Calculated properties

r2SCAN+SOC run on Ti3Nb13 (Amm2), Ta(Nb) center (site 3 of 7), site fraction 1/26 (remark: doubtful: it includes the strain energy of another functional's geometry) finished: substitution energy E_sub = 0.01 eV
PBEsol+D3(BJ) run on CuInS2 (R3m), Cl(S) center (next to 1 Cu and 3 In), site fraction 1/14 (remark: doubtful: it includes the strain energy of another functional's geometry) finished: substitution energy E_sub = 1.20 eV
HSE06+D3(BJ) run on 4Hb-TaS2 (P63/mmc), Zn(Ta) center (site 2 of 2), site fraction 1/12 finished: substitution energy E_sub = 3.89 eV
mBEEF run on NiAs-type AlP (P63/mmc), Te substituting for P, 1 in 18 (remark: doubtful: it includes the strain energy of another functional's geometry) finished: substitution energy E_sub = 0.55 eV
r2SCAN run on Ca3InO (Pm-3m), Hf(Ca) center, site fraction 1/21 finished: substitution energy E_sub = 0.71 eV
r2SCAN run on NaCdVO4 (Cmcm), S(O) center (2-fold site), site fraction 1/16 finished: substitution energy E_sub = 2.43 eV
r2SCAN run on La5Si3O (P63/mcm), F(O) center, site fraction 1/4 finished: substitution energy E_sub = 0.17 eV
r2SCAN run on SbPbF7 (P-1), In substituting for Pb, 1 in 4 (remark: doubtful: it includes the strain energy of another functional's geometry) finished: substitution energy E_sub = 1.57 eV